With DFT-r2SCAN, we obtain for cubic perovskite RbUO3 a density ρ of 7.59 g/cm³, a formation energy ΔEcp relative to the most competing phases of -62 meV atom⁻¹ and a cohesive energy Ec of 6.13 eV atom⁻¹. Calculations on MoO3 [Ama2] with r2SCAN+U yield a density ρ of 3.76 g/cm³ and a formation energy ΔEcp relative to the most competing phases of 69 meV atom⁻¹. As measured, MoO3 (rhombic, Pnma) has a density of 4.7 g/cm³. Calculations on MgPd [P4/mmm] (no spin) with DFT-r2SCAN yield a density ρ of 6.93 g/cm³, a cohesive energy Ec of 3.62 eV atom⁻¹ and a D(EF) of 0.323 per eV per atom. With r2SCAN+rVV10, we obtain for YBe3As3 [R-3] a density ρ of 4.55 g/cm³, a formation energy ΔEcp relative to the most competing phases of -4 meV atom⁻¹ and a cohesive energy Ec of 4.26 eV atom⁻¹. Calculations on Pd2Cd [Pnma] with DFT-r2SCAN yield a density ρ of 11.08 g/cm³, a formation energy ΔEcp relative to the most competing phases of -7 meV atom⁻¹, a cohesive energy Ec of 3.45 eV atom⁻¹ and a D(EF) of 0.25 per eV per atom. Calculations on hexagonal LaAg2Al3 [P6/mmm, #191] with DFT-r2SCAN yield a density ρ of 6.07 g/cm³, a formation energy ΔEcp relative to the most competing phases of -14 meV atom⁻¹, a cohesive energy Ec of 3.82 eV atom⁻¹ and a D(EF) of 0.29 per eV per atom. Calculations on Ni2TaGa [Fm-3m] with DFT-r2SCAN yield a density ρ of 11.78 g/cm³, a formation energy ΔEcp relative to the most competing phases of 39 meV atom⁻¹, a cohesive energy Ec of 5.36 eV atom⁻¹ and a D(EF) of 0.48 per eV per atom. Calculations on tetragonal ZrAg2Si2 [I4/mmm, #139] with DFT-r2SCAN yield a density ρ of 7.09 g/cm³, a formation energy ΔEcp relative to the most competing phases of 225 meV atom⁻¹, a cohesive energy Ec of 4.32 eV atom⁻¹ and a D(EF) of 0.31 per eV per atom.